Calculations on the (112̄2) surface of NdP₃O₉·3H₂O [No. 174] with r2SCAN meta-GGA (remark: perhaps lowered by a distortion) yield a surface formation energy of 0.5 J/m².